Simulation summary

Crystal, Space group, System, Theory, Remark, Result
Mo(110) slab with a p(2×1) array of O adatoms in threefold-coordinated hollows (½ monolayer), -, "Cl atom (bonded to 3 Mo of the surface) of the adsorbed product of the step TiCl4 → TiCl3* + Cl*, coverage 0.89 per nm²", r2SCAN ΔSCF on r2SCAN+rVV10 geometries, "its lab check passed, but had no case like this; the product may have lower forms", Fermi-referenced Cl 2p3/2 XPS binding energy calibrated to a single measured peak 198.83 eV
AlSb, F-43m, "intrinsic stacking fault on (111), under 3% compressive strain along the plane's normal, counting the work against that constant stress, repeated every 48 Å", r2SCAN, not checked against measurements; a shift away from the gap comes only from the repetition, computed band gap reduction 0.019 eV; valence-band offset relative to the perfect crystal (positive when the edge is higher) -0.006 eV; ΔEc relative to the perfect crystal (positive = higher in energy) -0.025 eV
(101)-oriented α-cristobalite SiO2 with a single-silanol surface concentration of 4.9 × 10¹⁴ cm⁻², -, "Hf atom (in C4H13HfN2O; bonded to 2 N and O, and to 2 O of the surface) of the adsorbed product of the step O-Hf(C5H5)(NMe2)2* + H2O → O-Hf(NMe2)2(OH)* + CpH (earlier: HfCp(NMe2)3 binds at O-H and loses NMe2 as HNMe2), coverage 0.61 per nm²", r2SCAN on r2SCAN+rVV10 geometries, the product may have lower forms, "atoms-in-molecules (AIM) charge on Hf in the ground state 2.49 e; Bader charge on Hf in the core-hole state, including the charge of the hole 2.56 e; screening electrons gained by the adsorbate with the core hole (Bader count, which overstates charge transfer) 0.26"
CH3C(C)CHCCH2(ads) on Ru(0001), -, -, rev-vdW-DF2, -, closest C(ads)–Ru(surf) contact 1.99 Å; d_max(C-C) within the adsorbate 1.50 Å
"indium gallium oxide (amorphous, 1 In per 1 Ga)", -, "O atom (neighbours Ga at 1.85 Å (which has 4 O), Ga at 1.86 Å (3 O), In at 2.19 Å (5 O); 2.88 Å from the defect) at an O vacancy (charge +1; the missing O was bonded to 3 Ga; nearest metals Ga at 1.8 Å, Ga at 2.0 Å, Ga at 2.5 Å, In at 3.4 Å and Ga at 3.9 Å)", r2SCAN, a learned potential made the glass; it may ionize in a larger cell; this form is never the stable one in HSE06, s-orbital spin population in the atom's PAW sphere 0.010 electrons; p-electron spin moment of the atom within its PAW sphere 0.037 electrons
zinc-blende gallium antimonide, -, "phosphorus atom occupying a gallium lattice site (P_Ga), neutral, 1e20 defects/cm³", PBEsol (partly with r2SCAN force constants) + T-matrix and Boltzmann transport, "the same calculation in r2SCAN missed its lab check; rough, as its electronic state depends on the k-points; the host's gap nearly or wholly closes in this functional; the force constants are rough", average phonon-defect scattering rate at 0.5 THz 1.1 ns⁻¹; average phonon-defect scattering rate at 1 THz 82 ns⁻¹; average phonon-defect scattering rate at 1.5 THz 58 ns⁻¹; average phonon-defect scattering rate at 2 THz 38 ns⁻¹; average phonon-defect scattering rate at 3 THz 12 ns⁻¹
"indium zinc oxide (amorphous, 1 In per 1 Zn)", -, "In atom (bonded to 6 O; to 5 O without the defect; 2.67 Å from the defect) at interstitial H (charge -1; as a hydroxyl; nearest metals In at 2.6 Å, In at 2.6 Å, Zn at 2.7 Å, In at 2.7 Å and In at 2.9 Å)", HSE06 on r2SCAN geometries, "such values missed their lab check, which had only other elements; a learned potential made the glass; it may ionize in a larger cell; metals trap two of the electrons, and in HSE06 such forms are almost never as stable as charge +1", ¹¹⁵In quadrupolar coupling constant C_Q -307 MHz
amorphous InGaZnO_x (In/Ga/Zn molar ratio 2/1/1), -, "In atom (bonded to 6 O; 3.97 Å from the defect) at interstitial H (charge -1; as H on metal; nearest metals Zn at 1.6 Å, In at 2.0 Å, In at 2.4 Å, Zn at 2.8 Å and Ga at 3.7 Å)", r2SCAN, "not checked against measurements; a learned potential made the glass; usually not the lowest form at this charge; includes a lasting rearrangement of the glass; without the cell's charged background, about 0.2 eV higher per unit of positive charge; with the core hole its sign may differ", "initial-state chemical shift of the In 1s binding energy from its mean in the defect-free film -0.21 eV; In 1s binding energy shift without final-state effects, relative to the same atom in the absence of the defect -0.03 eV"
SrTiO3 (amorphous), -, "reaction Sr-O + H2O → Sr-OH + H-O of one molecule with one Sr-O bond, at one 2.63 Å bond picked for a low transition state, with the attacked Sr bonded to 7 O, and the leaving O to 1 Ti and 3 Sr at angles of 90°, 118° and 145° to the bond", r2SCAN+rVV10, "barely checked against measurements; a learned potential made the glass; other bonds change too; probably about 0.2 eV too low, to judge by coupled cluster on molecules; the search is unsure in glasses with a metal; the attacked bond doesn't fully break", transition-state energy relative to the gas-phase molecule and pristine glass -1.09 eV
"elementary step *SiH2I → *SiHI + *H on the Si/Ti-terminated (131) facet of TiSi2 (C54 structure, a < b < c)", -, -, harmonic transition-state theory on optB88-vdW//rev-vdW-DF2, "the same calculation in rev-vdW-DF2 missed its lab check on barriers; the barrier may be too low, as DFT didn't follow the whole path", "log10 of the forward rate constant in s⁻¹ at 200 °C 7.1; log10 of the forward rate constant in s⁻¹ at 300 °C 8.1; log10 of the forward rate constant in s⁻¹ at 400 °C 8.8; log10(k_rev/s⁻¹) at 300 °C, per site at unit coverages 7.0"
melt-quenched amorphous InGaZnO4 (quench rate 270 K/ps), -, "O atom (bonded to 1 Ga and 2 Zn at 1.83 to 1.91 Å), defect-free, quenched sample 3", HSE06 on r2SCAN geometries, such values missed their lab check; a learned potential made the glass, C_Q(¹⁷O) 5.33 MHz
the gas-phase dissociation Al(CF3) → Al + CF3, -, -, CCSD(T)//ωB97X-D3(BJ), not checked against measurements, bond dissociation energy at 0 K 3.09 eV
Cl-covered Ge(001)-2×1, -, "neutral C atom on Ge's site, 1.28 nm² cell", r2SCAN+rVV10, this method missed its lab check, "surface-layer segregation energy, referenced to the ninth layer, negative if favourable 0.16 eV; ΔE_seg (L9 → L2), <0 favourable -0.45 eV; segregation energy from the ninth to the third atomic layer (between the dimer rows), negative if favourable 0.38 eV; segregation energy from the ninth to the third atomic layer (under a dimer row), negative if favourable -0.42 eV; segregation energy to the 4th atomic layer from the 9th, between the dimer rows (negative = energetically favored) 0.27 eV; E_seg, 9th → 4th layer, under a dimer row (negative if favorable) -0.35 eV"
gaseous TaF3, -, 10 Pa in 100 Pa of N2, unimolecular rate theory on CCSD(T)//PBE0-D3(BJ), "the same calculation in ωB97M-V missed its lab check on main-group rates; the fastest channel needs a change of spin, so may be far slower; a ground state's spin is unsure", log10 of an upper bound on the total one-step unimolecular decomposition rate in s⁻¹ at 100 °C -73.6; log10 of an upper bound on the total one-step unimolecular decomposition rate in s⁻¹ at 200 °C -55.2; log10 of an upper bound on the total one-step unimolecular decomposition rate in s⁻¹ at 300 °C -43.3; log10 of an upper bound on the total one-step unimolecular decomposition rate in s⁻¹ at 400 °C -35.0
amorphous In-Ga-Zn oxide (In:Ga:Zn = 4:1:1), -, "In atom (bonded to 5 O; 3.33 Å from the defect) at interstitial H (charge +1; as a hydroxyl; nearest metals Ga at 2.4 Å, In at 2.7 Å, In at 2.7 Å, Ga at 2.9 Å and Ga at 3.1 Å)", HSE06 on r2SCAN geometries, "such values missed their lab check, which had only other elements; a learned potential made the glass", ¹¹⁵In quadrupolar coupling constant C_Q -169 MHz
beta-Si3N4, P63/m, "B on Si's site next to a vacancy of N, charge 0, on the N site with 3 Si at 1.73 Å, atom: B with 3 N at 1.47 to 1.50 Å, part of the defect", r2SCAN, the vacancy's electrons may be shared out unevenly, QTAIM atomic charge of B in the ground state 2.22 e